Computed values

## orthorhombic Ba<sub>2</sub>GeO<sub>4</sub> (barium orthogermanate) in #33
r²SCAN results
atomic volume: 17.0 Å3/atom